GaₓRu₁₋ₓP (x = 0.633) in F4̄3m, no. 216, random substitutional alloy by r2SCAN meta-GGA → E_f -0.3 eV atom⁻¹